At the r2SCAN meta-GGA level, MnPtNi4 [Cmmm] (+0.75% uniaxial strain along [100]) shows a first-shell Pt bond distance (max.) of 2.616 Å and a mean strain normal to the load axis of -0.270 %.

At the DFT (PBEsol) level, Ta6NiPt3 [Amm2] shows a first-shell Pt bond distance (max.) of 3.289 Å.